ruthenium (P63/mmc), Cu on one Ru site paired with F displaced from the center of a second, vacant Ru site, supercell of 96 sites, pair distance 2.19 Å, ideal sites 2.71 Å apart, 3 shared host neighbours, F with 3 neighbouring Ru | PBEsol on rescaled r²SCAN geometries (remark: the same calculation in r2SCAN missed its lab check on indium's pairs in Cu and Ag; may include binding to the vacancy beside F) | pair binding energy (positive when binding is favorable) 0.349 eV